Simulation summary

Al2O3(0001) (α phase, clean surface), surface Al atom (bonded to 5 O; 1.6 Å below the adsorbate-free surface's top heavy atom; one of 2 alike) beside intact adsorbed WOCl4, areal coverage of 0.73 per square nanometer by r2SCAN ΔSCF on r2SCAN+rVV10 geometries (remark: its lab check passed, but had no case like this; partly dissociated, with a bond stretched by over 18%; at best metastable, as a reacted form is lower; a bond of the surface opens) -> EB(Al 2p3/2) − EB(substrate Al 2p3/2) 0.01 eV, Al 2p3/2 BE shift from the substrate line (initial-state part only) -0.08 eV, final-state (screening) contribution to the Al 2p3/2 binding energy shift from the substrate line 0.09 eV
clean AlN(10-10) surface, surface Al atom (bonded to 3 N, and to Cl of the adsorbate; 0.1 Å below the adsorbate-free surface's top heavy atom; one of 2 alike) beside intact adsorbed Si2Cl6, areal coverage of 1.08 per square nanometer by r2SCAN ΔSCF on r2SCAN+rVV10 geometries (remark: its lab check passed, but had no case like this; at best metastable, as a reacted form is lower) -> EB(Al 2p3/2) − EB(substrate Al 2p3/2) 0.71 eV, Al 2p3/2 BE shift from the substrate line (initial-state part only) 0.64 eV, final-state (screening) contribution to the Al 2p3/2 binding energy shift from the substrate line 0.07 eV
uncovered (111) face of aluminum, Al atom (in CH3Al; bonded to C, and to 3 Al of the surface) of the adsorbed product of the step AlMe2* → AlMe* + Me* (earlier: AlMe3 monomer dissociates at its bond to Me), areal coverage of 0.91 per square nanometer by r2SCAN ΔSCF on r2SCAN+rVV10 geometries (remark: not checked against measurements; the product may have lower forms) -> core-level Al 2p3/2 binding-energy shift (relative to Al bonded to 3 C in gaseous AlMe3, after adding the adsorbate-free surface's work function) -2.84 eV, initial-state part of the Al 2p3/2 shift (relative to Al bonded to 3 C in gaseous AlMe3, after adding the adsorbate-free surface's work function) 1.01 eV, final-state (screening) part of the Al 2p3/2 shift (relative to Al bonded to 3 C in gaseous AlMe3, after adding the adsorbate-free surface's work function) -3.85 eV
clean TiN(100) surface, Al atom (in AlCl2; bonded to 2 Cl, and to N and Ti of the surface) of the adsorbed product of the step AlCl3 → AlCl2* + Cl*, areal coverage of 0.86 per square nanometer by r2SCAN ΔSCF on r2SCAN+rVV10 geometries (remark: not checked against measurements; the product may have lower forms) -> XPS chemical shift of Al 2p3/2 vs. Al bonded to 3 Cl in AlCl3(g) (adsorbate-free surface work function added) -6.39 eV, initial-state Al 2p3/2 binding energy shift (vs. Al bound to 3 Cl in gaseous AlCl3, work function of the adsorbate-free surface added) -3.12 eV, final-state (FS) term of the Al 2p3/2 CLS (ref. Al bound to 3 Cl in AlCl3 gas, adsorbate-free surface WF added) -3.27 eV